DFT results

We ran DFT (r2SCAN) on the (101) surface plane of NiIn2 [I4/mcm] (8.4 Å thick) (remark: doubtful: it includes the strain energy of another functional's geometry) and found that its surface energy per unit area is 0.78 J m⁻².
When the (001) surface plane of ReSTe [F-43m] (5.0 Å thick) is calculated with DFT (LDA) (remark: doubtful: it includes the strain energy of another functional's geometry), the surface energy per unit area is 0.86 J m⁻².
We ran vdW-DF-cx on the (100) surface plane of ordered FeSe0.5Te0.5 [Pmmn] (5.8 Å thick) (remark: doubtful: it includes the strain energy of another functional's geometry) and found that its surface energy per unit area is 1.09 J m⁻².
When the (11-20) surface plane of ordered ZnS0.2Se0.8 [R3m] (8.0 Å thick) is calculated with DFT (PBE), the surface energy per unit area is 0.31 J m⁻².
We ran SevenNet-0 (machine-learned potential) on the (010) surface of Ga2AlAs2Sb [Cm] (8.4 Å film) and found that its surface energy per unit area is 0.47 J m⁻².
When the (11-20) surface plane of Zr4CN3 [R-3m] (8.2 Å thick) is calculated with DFT (PBE), the surface energy per unit area is 2.74 J m⁻².
We ran PET-OMat-S (machine-learned potential) on the (11-20) surface plane of hexagonal WSi2 [P6422] (10.0 Å thick) and found that its surface energy per unit area is 1.90 J m⁻².
When the (010) surface plane of ordered Ge0.5Si0.5O2 [Cmmm] (9.3 Å thick) is calculated with MACE-MPA-0 (machine-learned potential), the surface energy per unit area is 1.07 J m⁻².
When the (11-20) surface plane of Al2AsBi [P3m1] (10.7 Å thick) is calculated with MACE-MPA-0 (machine-learned potential), the surface energy per unit area is 0.29 J m⁻².
We ran CHGNet 0.3.0 (machine-learned potential) on the (11-20) surface plane of ordered Mg0.5Cd0.5Te [R3m] (6.9 Å thick) and found that its surface energy per unit area is 0.15 J m⁻².
We ran DFT (LDA) on the (001) surface plane of B20 CoSi (11.0 Å thick) (remark: doubtful: it includes the strain energy of another functional's geometry) and found that its surface energy per unit area is 2.38 J m⁻².
We ran DFT (r2SCAN) on the (100) surface of Ti3Ta2NbC6 [C2/m] (4.7 Å film) (remark: doubtful: it includes the strain energy of another functional's geometry) and found that its surface energy per unit area is 3.87 J m⁻².
When the (110) surface plane of HfNbC2 [P4/mmm] (4.6 Å thick) is calculated with DFT (PBE), the surface energy per unit area is 1.68 J m⁻².
When the (010) surface plane of NbWGe2Si2 [Amm2] (4.7 Å thick) is calculated with MACE-MPA-0 (machine-learned potential), the surface energy per unit area is 1.45 J m⁻².
When the (11-20) surface of Al3PAs2 [P3m1] (7.9 Å film) is calculated with r²SCAN+D3(BJ) (remark: doubtful: it includes the strain energy of another functional's geometry), the surface energy per unit area is 1.04 J m⁻².
When the (110) surface of ZrNbCN [P4/mmm] (6.9 Å film) is calculated with rSCAN (remark: doubtful: it includes the strain energy of another functional's geometry), the surface energy per unit area is 1.45 J m⁻².
We ran PBE+D3(BJ) on the (0001) surface plane of Li3Bi [P63/mmc] (4.3 Å thick) (remark: doubtful: it includes the strain energy of another functional's geometry) and found that its surface energy per unit area is 0.61 J m⁻².
We ran DFT (PBE) on the (11-20) surface plane of WC-type MoC (5.8 Å thick) and found that its surface energy per unit area is 3.32 J m⁻².
We ran PW91 on the (110) surface plane of chalcopyrite ZnSnAs2 (6.2 Å thick) (remark: doubtful: it includes the strain energy of another functional's geometry) and found that its surface energy per unit area is 0.56 J m⁻².
When the (110) surface plane of AlN [Fm-3m] (21.5 Å thick) is calculated with DFT (PBE) (remark: doubtful: it includes the strain energy of another functional's geometry), the surface energy per unit area is 3.17 J m⁻².
We ran DFT (LDA) on the (110) surface plane of chalcopyrite CuInSe2 [I-42d] (8.2 Å thick) (remark: doubtful: it includes the strain energy of another functional's geometry) and found that its surface energy per unit area is 0.51 J m⁻².
When the (11-20) surface of MgCd2Te3 [P3m1] (9.3 Å film) is calculated with DFT (PBE), the surface energy per unit area is 0.23 J m⁻².
We ran PBEsol+D3(BJ) on the (11-20) surface of GaAl2As2P [P3m1] (4.0 Å film) (remark: doubtful: it includes the strain energy of another functional's geometry) and found that its surface energy per unit area is 0.91 J m⁻².
When the (100) surface plane of IrSbTe [Pca21] (6.4 Å thick) is calculated with revPBE (remark: doubtful: it includes the strain energy of another functional's geometry), the surface energy per unit area is 0.82 J m⁻².